Simulation summary

At the PET-OMat-S (machine-learned potential) level, a neutral Si vacancy (site 2 of 5) in GeSi8C3 (Pmm2) (48-atom cell, from the pure elements) shows a formation energy E$_{f}$ of 0.73 eV.

At the PET-OMat-S (machine-learned potential) level, Co$_{2}$Al (#65) shows a lowest ω$_{opt}$(Γ) (< 0 if imaginary) of 92.52 cm^-1.

At the r2SCAN+D3(BJ)-ATM level, an I-for-S substitution in Mg$_{2}$SSe (#122) (25% I substitution) shows a computed largest eigenvalue gap in the neighborhood of the Fermi level of 2.200 eV and a computed highest occupied to lowest unoccupied eigenvalue gap of 0.241 eV.

According to optB88-vdW, BaPd$_{2}$Cu$_{3}$ (#191) has a DOS near E$_{F}$ (about ±0.4 eV) of 0.312 states/eV per atom.

According to r2SCAN+rVV10, a neutral In vacancy (next to 3 P and 1 Sb) in In4P2AsSb (P3m1) (32-atom cell) (remark: doubtful: the moment doesn't fit the electron count, so bands are partly filled on this k-mesh) has a computed highest occupied to lowest unoccupied eigenvalue gap of 0.000 eV.

According to DFT-r2SCAN, the (11-20) surface of Au3Zn (P-6m2) (8.7 Å film) has an electron work function of 4.73 eV.

According to DFT-r2SCAN, the (10-11) CaZrO$_{3}$ surface (#148) (9.2 Å thin film) has an E$_{vac}$ − E$_{VBM}$ of 5.39 eV.

At the DFT-PBEsol level, PbGeGa$_{2}$F$_{10}$ (#5) shows an E$_{form}$ of -2.41 eV/atom.

According to DFT-r2SCAN, a neutral W-on-Ir antisite (next to 12 Ir) in WIr7 (Fm-3m) (32-atom cell) has an avg. 1NN radial relaxation around the defect (+ outward, − inward) of -0.013 Å and a largest displacement of a host atom of 0.013 Å.

At the r2SCAN+rVV10 level, an As-for-N substitution in ZnCN$_{2}$ (#5) (site fraction 1/16) shows an energy of substitution of 2.42 eV.

At the DFT-HSE06 level, a neutral vacant S site in LiLuS$_{2}$ (#166) (28 atoms/cell) shows a computed largest eigenvalue gap in the neighborhood of the Fermi level of 2.168 eV and a computed highest occupied to lowest unoccupied eigenvalue gap of 0.812 eV.

At the DFT-PBEsol level, Al3BAs4 (Cm) shows a mean atomic volume of 20.4 Å3/atom.

According to r2SCAN-L, the (10-10) Na$_{3}$Ba$_{3}$PBi$_{2}$ surface (#189) (21.7 Å thin film) (remark: doubtful: it includes the strain energy of another functional's geometry) has a surface energy σ of 0.59 J m-2.

At the DFT-r2SCAN level, the (010) Y$_{2}$NiGe surface (#11) (4.1 Å thin film) shows an E$_{vac}$ − E$_{VBM}$ of 3.01 eV.

According to DFT-r2SCAN, a P-for-Te substitution (site 4 of 4) in Sn$_{4}$AsTe$_{7}$ (#164) (site fraction 1/21) has a DOS near E$_{F}$ (about ±0.4 eV) of 0.428 states/eV per atom.

According to HISS, Sb$_{4}$Te$_{3}$ (#166) has a computed highest occupied to lowest unoccupied eigenvalue gap of 0.038 eV.

According to DFT-r2SCAN, a Cd-for-Ti substitution in TiAl$_{2}$ (#12) (site fraction 1/18) has a lattice parameter a of 12.08 Å, a unit-cell edge length b of 3.930 Å, a length of lattice vector c of 4.001 Å, an average distance from the impurity site to the 12 nearest atoms of 2.869 Å and a change in average atomic volume of 0.761 %.

According to HSE06+D3, ZrSnS$_{4}$ (#8) has a mean interlayer distance of 6.086 Å.

At the DFT-PBEsol level, a neutral In-on-P antisite (next to 3 B) in InB$_{4}$P$_{5}$ (#8) (30-atom simulation cell, with respect to the elemental phases) shows a formation energy E$_{f}$ of 3.06 eV.

According to r2SCAN+D4, a 2D sheet of LuSbI$_{6}$ (#5) (1-layer) has a cleavage energy E$_{cl}$ of 0.14 J m-2.

At the PBEsol+U level, a (11-20) film of V3PO7 (about 8 Å thick (on the ordered crystal's own axes), with Mn for the outermost V) shows a CBM depth below vacuum of 3.74 eV.

According to DFT-r2SCAN, a 2D sheet of TaSnSe$_{4}$ (#12) (number of layers: 3) (remark: doubtful) has an electron work function of 5.37 eV.

At the DFT-PBEsol level, Ti$_{2}$V$_{2}$Cu (#69) shows a mean atomic volume of 14.0 Å3/atom.

At the r2SCAN+D3(BJ) level, a 2D sheet of TaPtSe$_{3}$Te (#8) (number of layers: 4) shows a cleavage energy E$_{cl}$ of 0.44 J m-2.

According to DFT-PBEsol, a thin film exposing the (110) face of La$_{2}$Ti$_{2}$O$_{7}$ (about 12 Å thick, orientation given in the ordered crystal's axes, with selenium in place of the outermost oxygen) has an E$_{vac}$ − E$_{VBM}$ of 6.22 eV.

At the DFT-r2SCAN level, the (10-10) MgScNi surface (#189) (18.2 Å thin film) shows an electron work function of 3.29 eV.

At the DFT-PBEsol level, a neutral Bi vacancy (site 1 of 3) in La2RhBi4 (P-4m2) (28-atom cell) shows a DOS near E$_{F}$ (about ±0.4 eV) of 0.703 states/eV per atom.

At the DFT-r2SCAN level, Y2PdGe (Amm2) shows a mean atomic volume of 22.9 Å3/atom.

At the DFT (LDA) level, the (11-20) surface of CsBr3 (R-3m) (9.6 Å film) shows a CBM depth below vacuum of 4.75 eV.

According to DFT-HSE06, a (10-10) film of Sc6MnAs2 (about 12 Å thick (on the ordered crystal's own axes), with Hf for the outermost Sc) (remark: doubtful) has an electron work function of 3.44 eV.

According to DFT-r2SCAN, the (100) Ca$_{3}$Ir$_{2}$B surface (#15) (13.4 Å thin film) has a DOS near E$_{F}$ (about ±0.2 eV) of 0.455 states/eV per atom.

At the rVV10 level, Mo$_{3}$Se$_{4}$Te$_{2}$ (#8) shows a direction-averaged hole mass m$_{h}$ (harmonic mean) of 1.110 m0, a G$_{H}$ of 27.94 GPa, a Young's modulus E in the Hill approximation of 69.62 GPa, an ω$_{max}$(Γ) of the simulation cell of 309.2 cm^-1 and a Poisson's ratio ν$_{H}$ in the Hill approximation of 0.246.